DFT results

With HSE06-D3(BJ)//r2SCAN+rVV10, we obtain for HfCl4 adsorbed on a full inhibitor layer of FC6H4NH2 (bound by FC6H4NH2 + OH* → C6H5NF* + H2O; 3.3 per nm²) on amorphous HfO2 with 6.7 OH per nm² (1.19 nm² cell) (remark: not checked against measurements; it binds more strongly between the inhibitors; one patch of a glass that a learned potential made) a molecular ΔE_ads (negative for binding) of -0.72 eV.